zinc diffusing through bulk rhodium | r²SCAN (remark: this method missed its lab check) | energy of the substitutional Zn above the most stable state of Zn there: 0.00 eV | energy of the pair of substitutional Zn and a vacancy on Rh sites above the most stable state of Zn there: 1.78 eV
Zn interface diffusion at the Mo(110) ∥ β-Si3N4(0001) CSL interface, matched at 15:2 surface cells, rotated by 19.5°, Si3N4 strained by 3.6% and 1.5% | GGA-PBEsol (remark: the same calculation in r2SCAN missed its lab check; an idealized interface) | energy of the substitutional Zn above the most stable state of Zn there: 0.00 eV | energy of the pair of substitutional Zn and a vacancy on Mo sites above the most stable state of Zn there: 1.07 eV | energy of the Zn interstitial or interstitialcy above the most stable state of Zn there: 0.38 eV